First-principles data

PBEsol predicts that the (110) surface of Ti2MoNi [P4/mmm] (4.4 Å film) has a work function of 4.37 eV.